Computed values

formula	space group	case	method	remark	result
wurtzite-type AlN substituted with magnesium on 18.8% of the cation sites and compensating nitrogen vacancies on 6.25% of the nitrogen sites	-	fully relaxed, single Al39Mg9N45 SQS	r2SCAN+rVV10	not checked against measurements	lattice constant a 3.176 Å; lattice constant c 4.997 Å
reaction Ru(CH3C(O)CC(CH3)O)(acac)2* → Ru(acac)2* + CH3C(O)CC(CH3)O* on Al-terminated RuAl(100)	-	acac: acetylacetonate	optB88-vdW//rev-vdW-DF2	this method puts whole depositions too far uphill; close to its periodic image, so may depend on the cell's size	reaction energy (each species adsorbed separately) -1.78 eV
wurtzite-type GaN substituted with beryllium on 12.5% of the cation sites and compensating nitrogen vacancies on 4.17% of the nitrogen sites	-	no applied stress, one quasirandom Ga42Be6N46 supercell, lowest-energy route found for polarity inversion of 48 f.u., path unconstrained	r2SCAN+rVV10	not checked against measurements	switching barrier 98.6 meV per formula unit
V_O + 1H defect complex in a-InGaZnO4 (3 K/ps quench)	-	q = -1, H–Zn = 1.58 Å, H–Ga = 1.99 Å, nearest O at 2.45 Å from H	r2SCAN	a learned potential made the glass; this method's wavenumbers just missed their lab check	highest harmonic wavenumber of H 1678 cm-1; Bader charge of H -0.46 e
beta-trisilicon tetranitride	P63/m, no. 176	N-site Ge (Ge(N)), on N bonded to 3 Si at 1.73 Å on average, magnetization 1 μB per cell at charge 0 and 0 μB per cell at charge -1, not the lowest-energy form at charge -1	r2SCAN	one charge is never the lowest (negative U); such values missed their lab check	relaxation energy (charge 0, from the geometry of charge -1) 0.70 eV; Huang Rhys factor (charge 0, from the geometry of charge -1) 8.8; effective phonon energy (charge 0, along the 0/-1 configuration coordinate) 69 meV; relaxation energy (charge -1, from the geometry of charge 0) 0.71 eV; Huang Rhys factor (charge -1, from the geometry of charge 0) 8.7; effective phonon energy (charge -1, along the 0/-1 configuration coordinate) 70 meV
gas-phase dissociative ionization e⁻ + Te(NH2)(NEtMe) → Te(NEtMe) + NH2⁺ + 2 e⁻	-	-	ωB97M-V//ωB97X-D3(BJ)	not checked against measurements	thermochemical threshold energy at 0 K 13.32 eV
zinc-blende InP	F-43m	vacancy of In next to interstitial H, in its lowest form at each charge	HSE06	-	transition level above valence band (-1/-2) 0.65 eV; pressure coefficient of the transition level's height above the valence band (-1/-2) -33 meV/GPa; pressure coefficient of the transition level's depth below the conduction band (-1/-2) 122 meV/GPa
zinc monoxide	-	O-site P (P(O)), charge 0, spin 1/2, about C1 symmetry, nucleus: O with 4 Zn at 1.97 to 1.98 Å, 3.22 Å from the atom with the most spin	PBEsol on HSE06 geometries	-	isotropic ¹⁷O hyperfine coupling a -19.1 MHz; axial ¹⁷O hyperfine coupling b (A∥ = a + 2b) -10.7 MHz; quadrupole coupling eQVzz/h of ¹⁷O -0.71 MHz; net spin on the atom (in its Voronoi cell) 0.070 electrons
α-cristobalite SiO2(101) slab with single (Q3) silanols at a coverage of 4.9 nm⁻²	-	C atom (in a molecule with no bond to the surface; bonded to 2 H, O and C) of intact adsorbed EtOH, coverage = 0.61/nm2	HSE06 ΔSCF on r2SCAN+rVV10 geometries	not checked against measurements	core-level C 1s binding-energy shift (relative to C bonded to 2 H, O and C in gaseous EtOH) 0.26 eV
hexagonal La2O3	P-3m1	interstitial H, net spin 1 μB at charge 0 and 0 μB at charge -1, in a metastable form at charge 0	r2SCAN	one charge is never the lowest (negative U); such energies were too low in their lab check	vertical emission energy if radiative (electron capture at charge 0) 1.90 eV
the aqueous cleavage of the Si-O bond of Si(OSiH3)2(SiH3)-OSiH3 (a cluster model of silicon's native oxide) by acid hydrolysis with H3O⁺	-	3 further explicit waters, etchant at 1 mol/L, associative path	r2SCAN-D4/SMD//B3LYP-D4	this method missed its lab check; the change with temperature is unreliable; probably too high, as the hydronium must stay beside the bond	log10 of the Eyring rate per bond in s⁻¹ (80 °C, 1 mol/L of etchant) -3.2; log10 of the Eyring rate per bond in s⁻¹ (160 °C, 1 mol/L of etchant) -2.2
Cl substituting for Mo at the coincidence interface of tetragonal MoSi2(110) with Si-terminated 3C-SiC(111)	-	A = 0.71 nm² per solute, coincidence lattice of 4:9 surface meshes, azimuthal rotation 0.1°, SiC strained by -2% and -2.3%	PBEsol	not checked against measurements; an idealized interface, with no sites tried inside the SiC; the solute relaxes over 1 Å off that site	segregation energy from a substitutional site in bulk MoSi2 (negative if bound) (most stable site) -3.61 eV
c-diindium trioxide	-	In-site Fe (Fe(In)), charge +2, spin 3/2, on the In site with 6 O at a mean 2.18 Å, about S6 symmetry, nucleus: Fe with 6 O at 1.91 Å, part of the defect and with the most spin	r2SCAN on HSE06 geometries	-	net spin on the atom (in its Voronoi cell) 2.796 electrons
bare Ru(0001) slab	-	(1-ethyl-1,4-cyclohexadiene)(ethylbenzene)ruthenium adsorbed on a full inhibitor layer of butanal (bound by butanal → C4H7O* + ½ H2; 3.8 per nm²), at a gas pressure of 10 Pa, in a 1.57 nm² simulation cell	transition-state theory on rev-vdW-DF2//r2SCAN+rVV10	not checked against measurements; with estimated vibrations	log10 of the equilibrium fractional coverage by the intact molecule, ignoring reactions (250 °C) -8.6
(0001) LaF3 surface	-	top La atom (originally bonded to 9 F) carrying 3 CH3COO (the surface has 3 F fewer), lateral cell area of 1.33 nm²	r2SCAN+rVV10	-	Bader charge of the La atom 2.38 e; total Bader charge of the ligands -2.30 e; outward displacement of the La atom 0.07 Å; length of the La atom's shortest bond to the surface 2.42 Å; number of the La atom's remaining bonds to the surface 7
alpha-aluminum(III) oxide	R-3c, no. 167	Al-site Si adjacent to H in an interstitial position (Si(Al)–H(i)), charge 0, C1 symmetry, atom: the defect's H, with 1 Si as neighbours	r2SCAN	the structure may be metastable in r2SCAN	on-site force constant (stiffest axis, with all other atoms held) 27.6 eV/Å²; on-site force constant (middle axis, with all other atoms held) 4.68 eV/Å²; on-site force constant (softest axis, with all other atoms held) 4.43 eV/Å²; harmonic zero-point energy with H less that with D 87 meV
fluorinated β-Ga2O3(010) with 11.6 F/nm²	-	reaction Ga* + 3 F* + N2H4(g) → Ga vacancy + GaF3(N2H4)(g) at a top Ga atom (originally bonded to 3 F and 2 O), lateral cell area of 1.37 nm²	rev-vdW-DF2//r2SCAN+rVV10	not checked against measurements; the surface is metastable, as it has a lower form	overall reaction energy per atom removed 2.39 eV
ionizing collision of an electron with a free PdCl molecule yielding Pd + Cl⁺ + 2e	-	-	PBE0-D3(BJ)//ωB97X-D3(BJ)	not checked against measurements	thermochemical threshold energy at 0 K 15.95 eV
RhO adsorbed on the Rh(211) surface	-	-	rev-vdW-DF2	this method missed its lab check	formation energy (against Rh(s), H2O(g) and H2(g)) 0.33 eV
amorphous mixed oxide of indium, gallium and zinc in the atomic proportions 1:1:2	-	O atom (bonded to 1 In, 1 Ga and 1 Zn at 1.96 to 2.14 Å), quenched structure 3, no defects	r2SCAN with semicore states	such values missed their lab check; a learned potential made the glass	quadrupole coupling C_Q of ¹⁷O 4.50 MHz
gaseous [AlF3]2	-	name: aluminium trifluoride dimer	ωB97M-V//ωB97X-D3(BJ)	-	F 2p share of the orbital emptied by vertical ionization 99 %; root-mean-square radius of the orbital emptied by vertical ionization 2.6 Å
bimolecular surface step from Al(N(CH3)2)2* + TiF4* to Al(N(CH3)2)2F* + TiF3* on Al3Ti(110) terminated by Al atoms	-	-	RPBE//rev-vdW-DF2	this method puts whole depositions too far uphill	reaction energy (each species adsorbed separately) 0.39 eV
lone lead adatom on suspended monolayer 1H-MoS2 with one Mo vacancy and its entire first S coordination shell of six atoms also vacant	-	-	rev-vdW-DF2 on r2SCAN+rVV10 geometries	the same calculation in r2SCAN+rVV10 missed its lab check; the empty opening is metastable	binding energy (at its deepest site, against the free atom, positive if bound) 6.88 eV; energy relative to an adatom on the pristine sheet (at its deepest site) -5.72 eV
wurtzite-structure GaN with 8.33% of its cation sites occupied by Sc	-	(0001)-oriented film at +2% biaxial strain, single Ga44Sc4N48 special quasirandom structure, lowest unconstrained polarization-switching path found for 48 formula units	r2SCAN+rVV10	not checked against measurements	switching barrier 101.1 meV per formula unit